* Ca6O5F (space group C2/m), (010) surface, 5.1 Å film: r²SCAN near-Fermi-level density of states (DOS, window half-width ≈ 0.2 eV) 0.259 states/eV per atom